Simulation summary

When a surface Ti atom (bonded to 8 Si, and to O and C of the adsorbate; level with the adsorbate-free surface's top heavy atom) beside reacted W(CO)6 (split into C6O5W (on Si and Ti) and O (on Si and Ti)) on TiSi2(001) (Strukturbericht C54, clean surface) (coverage 0.64 per nm²) is calculated with r2SCAN ΔSCF on r2SCAN+rVV10 geometries (remark: its lab check passed, but had no case like this; the thin slab distorts; the surface is metastable, as it has a lower form; its calibration, in a metal, may not carry over; other products may be lower), the Ti 2p3/2 binding energy (referenced to the Fermi level, calibrated to one measured line) is 454.04 eV.
We ran HSE06 ΔSCF on r2SCAN+rVV10 geometries on a surface Ti atom (bonded to 5 O, and to O of the adsorbate; 1.6 Å below the adsorbate-free surface's top heavy atom) beside intact adsorbed acetylacetone (enol) on hydroxyl-covered anatase TiO2(001) with a terminal OH density of 4.7 × 10¹⁴ cm⁻² (coverage 0.78 per nm²) (remark: the real surface's full reconstruction is left out; its calibration, in a metal, may not carry over; less sure, as electrons probably drifted into a level that the hole pulls down; less sure for a transition metal in a compound) and found that its binding energy Eb of the titanium 2p3/2 level with respect to the vacuum level of the surface without adsorbates (calibrated to one measured line) is 463.84 eV.
We ran PBEsol ΔSCF on r2SCAN+rVV10 geometries on a surface Ti atom (bonded to 5 N, and to N of the adsorbate; level with the adsorbate-free surface's top heavy atom; one of 3 alike) beside the adsorbed product of the step Ta(NtBu)(NEt2)3 → Ta(NtBu)(NEt2)2* + NEt2* on bare TiN (100) substrate (coverage 0.86 per nm²) (remark: its lab check passed, but had no case like this; its calibration, in a metal, may not carry over; the product may have lower forms) and found that its Ti 2p3/2 binding energy (referenced to the Fermi level, calibrated to one measured line) is 454.88 eV.
We ran PBEsol ΔSCF on r2SCAN+rVV10 geometries on a surface Ti atom (bonded to 9 Ti, and to O, F and C of the adsorbate; level with the adsorbate-free surface's top heavy atom) beside reacted hexafluoroacetylacetone (enol) (split into C5HF4O2 (on Ti), 2 × F (on Ti) and H (on Ti)) on clean Ti(0001) (coverage 0.84 per nm²) (remark: its lab check passed, but had no case like this; other products may be lower) and found that its Ti 2p3/2 binding energy (referenced to the Fermi level, calibrated to one measured line) is 454.03 eV and its Ti 2p3/2 relative binding energy (substrate line set to zero) is 0.30 eV.